Co<sub>6</sub>PtPd [#225] by WC → density of electronic states g(E) within roughly 0.2 eV on either side of the Fermi level 1.143 states/eV per atom, spin polarization near the Fermi level -72.94 %, largest local magnetic moment (spin contribution) 1.736 μB
Ni5GaP [P4/mmm] by DFT-LDA → density of electronic states g(E) within roughly 0.2 eV on either side of the Fermi level 0.181 states/eV per atom
Nb4ZnC2As [P-6m2], -0.75% biaxial strain in the (0001) plane by r²SCAN → density of electronic states g(E) within roughly 0.2 eV on either side of the Fermi level 0.342 states/eV per atom, elastic strain energy 1.797 meV atom⁻¹, average in-plane stress (tensile positive) -2.381 GPa
MnAlB [#65] by HSE → density of electronic states g(E) within roughly 0.2 eV on either side of the Fermi level 0.094 states/eV per atom
AuAlTi<sub>2</sub>O<sub>6</sub> [#123] by AM05 (remark: doubtful: the average over energy may be far from the value at the Fermi level itself, and can even change the other way) → density of electronic states g(E) within roughly 0.2 eV on either side of the Fermi level 0.224 states/eV per atom
CaNi<sub>2</sub>Sb<sub>2</sub> [#12] by WC → density of electronic states g(E) within roughly 0.2 eV on either side of the Fermi level 0.483 states/eV per atom
Hf2Zr2Al3 [P6/mmm], +1% biaxial strain in the (0001) plane by DFT-LDA → density of electronic states g(E) within roughly 0.2 eV on either side of the Fermi level 0.534 states/eV per atom
WVSSe<sub>3</sub> [#156] by DFT-LDA → density of electronic states g(E) within roughly 0.2 eV on either side of the Fermi level 0.545 states/eV per atom
HfNb<sub>3</sub>Si<sub>2</sub>Ge<sub>2</sub> [#6], [001]–[010] shear strain: +1.2% by LAK → density of electronic states g(E) within roughly 0.2 eV on either side of the Fermi level 0.503 states/eV per atom
Ag<sub>4</sub>CuNiSn<sub>2</sub> [#6], uniaxial [100] strain of +0.5% by GGA-PBEsol → density of electronic states g(E) within roughly 0.2 eV on either side of the Fermi level 0.363 states/eV per atom
V<sub>6</sub>WFe [#123] by DFT-LDA → density of electronic states g(E) within roughly 0.2 eV on either side of the Fermi level 0.992 states/eV per atom
Cu<sub>3</sub>Al [#221], in the Ni<sub>3</sub>Al lattice by WC → density of electronic states g(E) within roughly 0.2 eV on either side of the Fermi level 0.280 states/eV per atom, mean magnitude of the group velocity on the Fermi surface 10.80 10⁵ m/s